Calculated properties

Within r²SCAN, Bi2CN2O2 (P-3m1) is found to have a computed min. direct gap of 2.660 eV.